DFT results

Calculations on Sc2Au2In in P4/mbm with r2SCAN yield a total DOS at the Fermi energy calculated with SOC of 0.48 per eV per atom.